Simulation summary

DFT-PBEsol predicts that FePd5 (Cmmm) has a lowest zone-center optical phonon frequency (negative if imaginary) of 127.8 1/cm.

MACE-MPA-0 (machine-learned potential) gives TiVInC (P63mc) a lowest zone-center optical phonon frequency (negative if imaginary) of 58.74 1/cm.

DFT-PBEsol predicts that Y3Cu2In3 (P-62m) has a lowest zone-center optical phonon frequency (negative if imaginary) of 83.88 1/cm.

EAM (force field) predicts that Au5Cu3 (P4/mmm) has a lowest zone-center optical phonon frequency (negative if imaginary) of 39.94 1/cm.

MACE-MPA-0+D3(BJ) (machine-learned potential) gives InAl4P2As3 (Imm2) a lowest zone-center optical phonon frequency (negative if imaginary) of 55.35 1/cm.

MACE-MPA-0 (machine-learned potential) predicts that ZrIrCoZn (F-43m) has a lowest zone-center optical phonon frequency (negative if imaginary) of 161.6 1/cm.

PET-OMat-S (machine-learned potential) gives Pt3Cu4 (R3m) a lowest zone-center optical phonon frequency (negative if imaginary) of 34.08 1/cm.

PET-OMat-S (machine-learned potential) predicts that NiCu2Sn4 (C2/m) has a lowest zone-center optical phonon frequency (negative if imaginary) of 51.97 1/cm.

DFT-PBEsol predicts that Ca2LaZn2Ga2 (R-3m) has a lowest zone-center optical phonon frequency (negative if imaginary) of 67.78 1/cm.

PET-OMat-S+D3(BJ) (machine-learned potential) gives BiSbSe3 (Pmn21) a lowest zone-center optical phonon frequency (negative if imaginary) of 19.04 1/cm.

PET-MAD-S 1.6 (machine-learned potential) predicts that Hf3Zn2 (P4/mmm) has a lowest zone-center optical phonon frequency (negative if imaginary) of 40.32 1/cm.

PET-MAD-S 1.6 (machine-learned potential) predicts that MgZr2Mo (P4/mmm) has a lowest zone-center optical phonon frequency (negative if imaginary) of 94.52 1/cm.

DFT-PBEsol gives MgPdGa (I4mm) a lowest zone-center optical phonon frequency (negative if imaginary) of 142.9 1/cm.

DFT-PBEsol gives Nb2CoAl3 (P63/mmc) a lowest zone-center optical phonon frequency (negative if imaginary) of 100.0 1/cm.

MACE-MPA-0+D3(BJ) (machine-learned potential) predicts that Ba2GeO2S2 (P21/m) has a lowest zone-center optical phonon frequency (negative if imaginary) of 49.36 1/cm.

DFT-r2SCAN gives Fe3Pt (I4/mmm) a lowest zone-center optical phonon frequency (negative if imaginary) of 53.68 1/cm.

MEAM (force field) gives Mn3Co (I4/mmm) a lowest zone-center optical phonon frequency (negative if imaginary) of 111.9 1/cm.

MACE-MPA-0 (machine-learned potential) gives PbSn4Se5 (C2/m) a lowest zone-center optical phonon frequency (negative if imaginary) of 33.40 1/cm.

DFT-PBEsol gives YRh3P (I4mm) a lowest zone-center optical phonon frequency (negative if imaginary) of 118.1 1/cm.

DFT-PBEsol predicts that ordered Ta0.5Nb0.5W2 (P-3m1) has a lowest zone-center optical phonon frequency (negative if imaginary) of 147.1 1/cm.

PET-MAD-S 1.6 (machine-learned potential) predicts that CsTlTe (P3m1) has a lowest zone-center optical phonon frequency (negative if imaginary) of 56.32 1/cm.

DFT-PBEsol gives Mg4Au3As (R-3m) a lowest zone-center optical phonon frequency (negative if imaginary) of 45.54 1/cm.

SevenNet-l3i5 (machine-learned potential) gives Zr3NiCu2Al3 (P-62m) a lowest zone-center optical phonon frequency (negative if imaginary) of 103.3 1/cm.

DFT-PBEsol gives VMo2C2 (R-3m) a lowest zone-center optical phonon frequency (negative if imaginary) of 117.4 1/cm.

MACE-MPA-0 (machine-learned potential) predicts that Hf4AlP (I422) has a lowest zone-center optical phonon frequency (negative if imaginary) of 69.83 1/cm.

PET-OMat-S (machine-learned potential) predicts that TiPtCuAl (F-43m) has a lowest zone-center optical phonon frequency (negative if imaginary) of 89.42 1/cm.

MACE-MPA-0 (machine-learned potential) predicts that CaFeGe2O6 (C2/c) has a lowest zone-center optical phonon frequency (negative if imaginary) of 70.70 1/cm.

DFT-PBEsol predicts that TaCoAl2 (P4/mmm) has a lowest zone-center optical phonon frequency (negative if imaginary) of 140.8 1/cm.

MACE-MPA-0 (machine-learned potential) gives Nb2MnSi2 (P4/mbm) (remark: not the ground state) a lowest zone-center optical phonon frequency (negative if imaginary) of 86.62 1/cm.

PET-OMat-S (machine-learned potential) predicts that ScNiSn (F-43m) has a lowest zone-center optical phonon frequency (negative if imaginary) of 155.8 1/cm.

PET-OMat-S (machine-learned potential) gives TiPdNiSn (F-43m) a lowest zone-center optical phonon frequency (negative if imaginary) of 85.98 1/cm.

DFT-PBEsol predicts that HfCo4As2 (P42/mnm) has a lowest zone-center optical phonon frequency (negative if imaginary) of 83.91 1/cm.